Relaxed structures from a DFT study of the reaction SiH3Cl* → SiH3* + Cl* on Si-terminated C54-TiSi2(111) precovered with 3.9 (Cp) per nm²

They can include metastable forms and reference structures, such as a clean host or a free molecule. Learned potentials proposed many of the starting structures, and made any amorphous part.

A slab (C35H35Si64Ti32), relaxed in rev-vdW-DF2 with the first 40 atoms held:
166
Lattice="13.9682 0 0 -5.9337 13.0041 0 0 0 27.5" pbc="T T F"
Si 10.981 0.555 6
Si 1.509 2.181 6
Si 6.006 3.806 6
Si 10.502 5.432 6
Si 1.03 7.057 6
Si 5.526 8.683 6
Si -3.946 10.308 6
Si 0.551 11.934 6
Si 8.08 1.548 6.934
Si -1.392 3.174 6.934
Si 3.104 4.799 6.934
Si 7.601 6.425 6.934
Si -1.871 8.05 6.934
Si 2.625 9.676 6.934
Si 7.122 11.301 6.934
Si -2.35 12.927 6.934
Ti 13.449 0.798 7.256
Ti 3.977 2.423 7.256
Ti 8.473 4.049 7.256
Ti -0.999 5.674 7.256
Ti 3.498 7.3 7.256
Ti 7.994 8.925 7.256
Ti -1.478 10.551 7.256
Ti 3.019 12.176 7.256
Ti 6.051 0.165 8.19
Ti 10.548 1.791 8.19
Ti 1.076 3.416 8.19
Ti 5.572 5.042 8.19
Ti 10.068 6.667 8.19
Ti 0.597 8.293 8.19
Ti 5.093 9.918 8.19
Ti -4.379 11.544 8.19
Si 1.948 1.04 8.512
Si 6.445 2.666 8.512
Si 10.941 4.291 8.512
Si 1.469 5.917 8.512
Si 5.965 7.542 8.512
Si -3.506 9.168 8.512
Si 0.99 10.793 8.512
Si 5.486 12.419 8.512
Si 12.982 2.079 9.439
Si 7.991 5.347 9.447
Si -1.457 6.965 9.444
Si 8.49 0.468 9.455
Si 3.503 3.712 9.455
Si 3.042 8.582 9.457
Si 7.542 10.213 9.459
Si -1.917 11.825 9.458
Si 4.343 1.281 9.723
Si -0.637 4.532 9.709
Si -1.105 9.418 9.713
Si 3.397 11.038 9.733
Si 7.876 12.674 9.725
Si 8.837 2.93 9.766
Si 3.868 6.175 9.753
Si 8.364 7.807 9.757
Si 10.454 5.557 10.549
Si 0.964 7.182 10.542
Si -4.017 10.419 10.531
Si 10.897 0.659 10.585
Si 1.412 2.289 10.558
Si 5.947 3.915 10.568
Si 5.499 8.813 10.593
Si 0.488 12.044 10.581
Ti 11.311 3.142 11.124
Ti -3.122 8.036 11.131
Ti 5.875 11.292 11.148
Ti 6.836 1.519 11.177
Ti 1.84 4.772 11.171
Ti 6.35 6.399 11.189
Ti 1.386 9.652 11.183
Ti -3.593 12.921 11.167
Ti 13.294 0.899 11.882
Ti 3.845 2.442 11.896
Ti -1.066 5.751 11.889
Ti -1.486 10.631 11.879
Ti 2.936 12.226 11.899
Ti 3.428 7.332 12.016
Ti 7.933 9.03 12.001
Ti 8.403 4.093 12.059
Si 9.316 1.698 12.235
Si -0.194 3.36 12.197
Si 4.316 4.937 12.215
Si 8.831 6.657 12.207
Si -0.669 8.269 12.2
Si 3.919 9.861 12.24
Si 8.278 11.596 12.212
Si 4.838 0.096 12.251
Si 10.64 5.146 12.918
Si -3.773 10.309 12.864
Si 1.562 1.906 13.049
Si 6.033 3.391 12.996
Si 1.076 6.739 12.956
Si 5.674 8.252 13.054
Si 0.696 11.624 13.132
Si 11.107 0.314 13.173
H -0.923 5.668 13.892
C -1.975 5.506 14.324
H 7.965 5.101 14.447
H 2.959 8.426 14.531
H 7.264 10.275 14.456
C 7.727 4.069 14.694
C 2.679 7.389 14.713
C 7.319 9.212 14.681
H 12.275 3.313 14.874
H 4.59 6.303 14.926
H -2.433 7.66 14.87
H 9.493 8.831 14.865
H 4.996 10.718 14.915
H 9.698 3.127 14.98
C 6.363 3.595 14.999
C 3.512 6.31 15.026
C 1.293 6.953 14.961
C 8.469 8.482 14.979
H 3.598 12.975 14.97
C 1.631 1.837 15.054
C 8.617 3.06 15.065
C 6.145 8.382 15.053
H -1.652 10.814 15.108
C 0.52 11.512 15.117
C 4.689 12.936 15.094
H -0.035 0.315 15.244
C -1.967 4.313 15.21
C -2.358 6.627 15.209
H 0.502 7.656 15.232
C 1.024 0.537 15.349
H 3.799 2.466 15.306
H 1.097 2.758 15.324
H 5.569 4.282 15.303
H 0.38 12.595 15.282
C 3.052 1.682 15.398
C 2.715 5.239 15.521
C 1.387 5.624 15.513
H 5.259 8.831 15.514
C -0.64 10.663 15.483
C 5.248 11.625 15.456
C 7.877 1.989 15.65
C 6.534 2.311 15.637
C 8.088 7.248 15.594
C 6.716 7.19 15.66
C -3.917 12.675 15.748
C 3.267 0.381 15.783
H 0.531 5.032 15.837
H 3.091 4.275 15.852
C 1.651 10.927 15.874
H 2.668 11.312 15.879
H 5.726 1.705 16.04
H 8.785 6.496 15.956
H -4.052 11.624 16.005
C 11.194 0.863 16.09
H 8.299 1.08 16.071
H 6.146 6.39 16.126
H -1.713 12.945 16.064
H 10.96 1.921 16.16
C -0.219 9.68 16.331
C 11.627 4.707 16.466
C -2.577 6.134 16.466
C 6.111 11.779 16.506
C 1.2 9.849 16.579
H -0.841 8.893 16.76
C 12.042 0.166 16.905
H 6.71 10.994 16.969
H 1.804 9.208 17.223
H 11.515 4.056 17.334
H -2.891 6.713 17.334
H 12.639 0.584 17.715
